DFT results

| Compound | Space group | Case | experiment | Theory | Remark | Result |
|---|---|---|---|---|---|---|
| CsCl-type CoSi | - | - | - | DFT-PBEsol | doubtful: the average over energy may be far from the value at the Fermi level itself, and can even change the other way | DOS within ~0.4 eV of EF 0.684 states/eV per atom; spin polarization near EF -34.30 % |
| K2NO8I | I-4m2, #119 | - | - | DFT-PBEsol | doubtful: the average over energy may be far from the value at the Fermi level itself, and can even change the other way | DOS within ~0.4 eV of EF 0.635 states/eV per atom |
| BiSb3S3Te3 | Cm, #8 | 2D form, 2 layers | - | HSE06@PBE | doubtful | ionisation energy 5.39 eV |
| Rh2S3 | - | (0001)-oriented slab, about 8 Å thick, with Al for the outermost Rh | - | DFT-PBE | - | electron affinity 5.22 eV |
| ordered AlSe0.5S0.5 | - | 2D form | - | RPBE | - | calculated band gap 2.08 eV |
| HgZn5S3Se3 | P3m1, #156 | copper substituting for zinc (site 1 of 5), 1 in 15 | - | DFT-PBEsol | - | calculated largest eigenvalue gap in the neighborhood of the Fermi level 0.518 eV; calculated electronic gap between occupied and empty levels 0.000 eV |
| HfPtS4 | P2/m, #10 | 2D form, 3 layers | - | PBE+D3(BJ) | - | ionisation energy 5.99 eV |
| SbNi2AlO6 | R3, #146 | tin substituting for aluminum, 1 in 4 | - | DFT-PBE | - | ΔE_sub 4.61 eV |
| CaHgSb(10-10) surface | P-62m, #189 | 20.7 Å film | - | DFT-PBEsol | doubtful | DOS within ~0.2 eV of EF 0.267 states/eV per atom |
| AlIn3Sb3As | R3m | - | - | MACE-MPA-0 (machine-learned potential) | - | polycrystalline P-wave velocity 3.719 km s⁻¹; speed of sound (shear waves, polycrystal) 1.929 km s⁻¹; Debye temperature (elastic) 200.9 K |
| TaNb2C3(001) surface | I4/mmm, #139 | 20.0 Å film | - | DFT-PBE | - | DOS within ~0.2 eV of EF 0.316 states/eV per atom |
| K2O6BrCl | R3m, #160 | - | - | DFT-r2SCAN | - | calculated largest eigenvalue gap in the neighborhood of the Fermi level 4.843 eV; calculated electronic gap between occupied and empty levels 4.843 eV |
| ordered Hf0.25Zr0.75O2 | P-42m, #111 | neutral vacancy on the zirconium sublattice (site 2 of 2), 24-atom cell | - | DFT-PBE | - | mean radial displacement of the defect's first coordination shell (positive outward) 0.106 Å; maximum change in position of a host atom 0.203 Å |
| CrTiHfN3(010) surface | Imm2, #44 | 8.6 Å film | - | DFT-PBEsol | - | work function 3.17 eV |
| Sn2GeSeTe2 | P3m1, #156 | neutral tin-on-selenium antisite, 24-atom cell | - | DFT-PBEsol | - | mean radial displacement of the defect's first coordination shell (positive outward) -0.017 Å; maximum change in position of a host atom 0.117 Å |
| NbW2CrP2 | P4mm | (110) surface, 6.8 Å film | - | PET-OMat-S (machine-learned potential) | - | specific surface energy 1.71 J m⁻² |
| Sb3Al3P2As4 | Cm, #8 | - | - | rev-vdW-DF2 | - | average volume per atom 24.4 Å³ per atom |
| In2O3(0001) surface | P3_121, #152 | 7.4 Å film | In2O3 (Ia-3): electron affinity = 4.5 eV | DFT-PBE | - | electron affinity 5.96 eV |
| tetrataenite (NiFe) | - | (110) face, 8.8 Å film | - | DFT-PBE | - | calculated band gap 0.00 eV |
| HfCoNiSi2 | I-4m2 | - | - | DFT-r2SCAN | - | average volume per atom 13.3 Å³ per atom |
| Cs3ZnBr5 | I4/mcm, #140 | gallium substituting for zinc, 1 in 4 | - | DFT (LDA) | - | calculated largest eigenvalue gap in the neighborhood of the Fermi level 1.956 eV; calculated electronic gap between occupied and empty levels 0.192 eV |
| SiO2 | Pna21 | (010) surface, 14.3 Å film | SiO2 (amorphous): ionisation energy = 9.4 eV | HSE03 | - | ionisation energy 9.12 eV |
| ordered Ge0.25Si0.75O2 | Cmmm, #65 | neutral vacancy on the silicon sublattice (site 2 of 2), 24-atom cell | - | DFT-r2SCAN | - | M_tot per cell 3.969 Bohr magnetons; max. atomic spin moment ms 0.576 Bohr magnetons |
| ordered TiGe0.5Si1.5 | C222, #21 | neutral germanium-on-titanium antisite (site 1 of 3), 24-atom cell, from the pure elements | - | MACE-MPA-0 (machine-learned potential) | - | formation enthalpy 3.36 eV |
| In3Al2GaSe6 | Cm, #8 | - | - | PBE+D3(BJ) | doubtful | CBM effective mass 0.26 m0 |
| Si2CGe | Pmn2_1, #31 | - | - | DFT-PBEsol | - | ΔHf 0.29 eV/atom |
| ordered Sc0.75Ga0.25N | P4/mmm, #123 | - | - | SCAN | - | calculated largest eigenvalue gap in the neighborhood of the Fermi level 0.621 eV; calculated electronic gap between occupied and empty levels 0.621 eV |
| CuInSSe(11-20) surface | P3m1, #156 | 4.0 Å film | - | DFT-PBE | - | specific surface energy 0.20 J m⁻² |
| Hg2ZnTe3 | C2, #5 | - | - | DFT-PBEsol | - | a 7.441 Å; lattice constant b 4.573 Å; cell length c 10.04 Å |
| CdZn3Sn2O8 | Imm2 | neutral Sn interstitial, 28-atom cell, from the pure elements | - | DFT-PBEsol | - | formation enthalpy 3.84 eV |
| TiMo7N8 | P3m1, #156 | neutral vacancy on the nitrogen sublattice (site 2 of 4), 32-atom cell | - | DFT-PBEsol | - | DOS within ~0.4 eV of EF 0.436 states/eV per atom |
| CrCl3 | - | 2D form | - | DFT-PBE | - | a 6.044 Å; vertical height h between the lowest and highest atoms 2.677 Å |